{"compound": "zinc tin trioxide", "space_group": "C2/m, No. 12", "method": "DFT-LDA", "volume [Å³ per atom]": 12.5}
{"compound": "nickel monogermanide", "space_group": "Pmmn, No. 59", "system": "(010) slab, thickness t = 10.1 Å", "method": "GGA-PBE", "mean distance to the nearest neighbour [Å]": 2.382, "distance between the film's outermost nuclei [Å]": 8.390, "shortest distance between two atoms [Å]": 2.345}
{"compound": "RhCo2", "space_group": "P-3m1", "system": "(11-20) surface, 3.9 Å film", "method": "GGA-PBE", "calculated band gap [eV]": 0.00}
{"compound": "TiTaSi4", "space_group": "P21/m, No. 11", "method": "r²SCAN", "density of states within about 0.4 eV of the Fermi level [states/eV per atom]": 0.376}
{"compound": "CuPt-ordered InGaSb2", "space_group": "R3m, No. 160", "method": "GGA-PBE", "lattice constant a [Å]": 4.546, "lattice constant c [Å]": 22.31, "density [g/cm³]": 5.341, "mean distance to the nearest neighbour [Å]": 2.741, "shortest distance between two atoms [Å]": 2.692}
{"compound": "Li3Ag3Sn2", "space_group": "Pmmm, No. 47", "system": "gold-for-lithium substitution (AuLi) (next to 6 Ag, 2 Li and 4 Sn), substitution level 1/12", "method": "rSCAN", "density of states within about 0.4 eV of the Fermi level [states/eV per atom]": 0.282}
{"compound": "SnSiGe2", "space_group": "P3m1, No. 156", "method": "GGA-PBE", "density of states within about 0.4 eV of the Fermi level [states/eV per atom]": 0.117, "highest zone-centre vibration of the computed cell [cm⁻¹]": 360.9, "energy of mixing from SnSi3 and SnGe3 in the P3m1 structure [meV/atom]": 17.51}
{"compound": "PbCd4Se5", "space_group": "Imm2, No. 44", "system": "(100) slab, thickness t = 4.4 Å", "method": "optB88-vdW", "electron affinity [eV]": 3.75}
{"compound": "Pt2S2SeTe", "space_group": "Pm, No. 6", "system": "arsenic-for-tellurium substitution (AsTe), As doping level: 25%", "method": "PBE+D3(BJ)", "density of states within about 0.4 eV of the Fermi level [states/eV per atom]": 0.218}
{"compound": "PtPdSi2", "space_group": "Pmc21", "method": "PET-OMAD-S (machine-learned potential)", "bulk modulus [GPa]": 171}
{"compound": "InSbSeTe2", "space_group": "R3m, No. 160", "method": "PET-MAD-S 1.6+D3(BJ) (machine-learned potential)", "lowest optical phonon at the zone centre (negative if imaginary) [cm⁻¹]": 44.05}
{"compound": "2H-SnS2", "space_group": "P-3m1", "system": "P substituting for S, under -1.6% of biaxial strain in the (0001) plane, 25% P", "method": "r²SCAN+D3(BJ)", "calculated gap between filled and empty levels [eV]": 0.000}
{"compound": "YTaMo2W2", "space_group": "Imm2, No. 44", "method": "GGA-PBEsol", "volume [Å³ per atom]": 18.0}
{"compound": "CdO", "space_group": "Fm-3m", "system": "(001) surface, 9.4 Å film", "method": "DFT-LDA", "remark": "doubtful: it includes the strain energy of another functional's geometry", "surface energy [J/m²]": 0.89, "experimental value": "CdO (Fm-3m): mean surface energy = 0.5 J/m² (rough surface enthalpy from heat of dissolution of powder, heat of solution calorimetry)"}
{"compound": "Au5Sb", "space_group": "R32", "system": "Si substituting for Sb, 1 in 4", "method": "PET-MAD-S 1.6 (machine-learned potential)", "substitution energy [eV]": 0.05}
{"compound": "MgCdSe2", "space_group": "P3m1, No. 156", "system": "(11-20) slab, thickness t = 8.6 Å", "method": "GGA-PBE", "electron affinity [eV]": 4.03}